Computed values

GeSiC2 (P-6m2), Al substituting for Ge, 1 in 9; r2SCAN+D3(BJ); substitutional energy: 0.40 eV
BN (Fmm2), O substituting for N, under +0.75% of biaxial strain in the (010) plane, 1 in 12; SevenNet-0 (machine-learned potential) (remark: doubtful: it includes the strain energy of another functional's geometry); substitutional energy: -0.33 eV